First-principles data

Within r2SCAN+rVV10, the band of the bend of OH bonded to three Mg (the lower in wavenumber of 2 such; 2 modes per cell) at the reacting site after the step O-H* + HfCl4 → O-HfCl3* + HCl on hydroxylated MgO(111), with 13.1 bridging OH per nm² (cell area 0.9 nm²) (remark: such values missed their lab check in r2SCAN+rVV10; the product may have lower forms; less sure, as it couples to atoms that were held) is found to have an ω_harm (lowest mode of the band) of 684 cm⁻¹ and an ω_harm (highest mode of the band) of 692 cm⁻¹.
Within r2SCAN+rVV10, a freestanding GeO2 thin film with (100) surfaces and 5 cation layers derived from the orthorhombic α-PbO2-type structure (Pbcn) (pristine surface, indexed using lattice parameters 4.3, 5.3 and 4.8 Å) (remark: not checked against measurements) is found to have a mean cation q_Bader (cation layer 1 from the surface, two-face average) of 2.46 e, a mean cation q_Bader (cation layer 2 from the surface, two-face average) of 2.58 e and a mean cation q_Bader (cation layer 3 from the surface, two-face average) of 2.58 e.